palladium (Pd), neutral C interstitial, supercell size: 27 atoms by DFT (PBE) (remark: doubtful) -> D(E) averaged from about 0.4 eV below to about 0.4 eV above EF 1.369 states/eV per atom
Nb4AlC3 MAX phase, Hf atom occupying a Nb lattice site (3-fold site), 12.5% Hf substitution by DFT-LDA -> D(E) averaged from about 0.4 eV below to about 0.4 eV above EF 0.250 states/eV per atom
ordered GaSb0.75P0.25 [No. 215] by SCAN -> D(E) averaged from about 0.4 eV below to about 0.4 eV above EF 0.027 states/eV per atom
RbAg4In6 [No. 187], Hg atom occupying an Ag lattice site (9-fold site), 25% Hg substitution by DFT (r2SCAN) -> D(E) averaged from about 0.4 eV below to about 0.4 eV above EF 0.331 states/eV per atom
Cr3Ga [No. 223], Ge atom occupying a Ga lattice site, substitution level 1/8 by DFT (PBE) -> D(E) averaged from about 0.4 eV below to about 0.4 eV above EF 0.662 states/eV per atom
ZrTiGe2Si2 [No. 5], As atom occupying a Si lattice site (14-fold site), substitution level 1/12 by DFT (PBE) -> D(E) averaged from about 0.4 eV below to about 0.4 eV above EF 0.329 states/eV per atom
hexagonal close-packed rhenium, neutral single vacancy, supercell size: 48 atoms by DFT (PBEsol) -> D(E) averaged from about 0.4 eV below to about 0.4 eV above EF 0.872 states/eV per atom
Hf8N5 [No. 115], neutral N monovacancy (site 4 of 4), supercell size: 26 atoms by DFT (PBEsol) -> D(E) averaged from about 0.4 eV below to about 0.4 eV above EF 0.417 states/eV per atom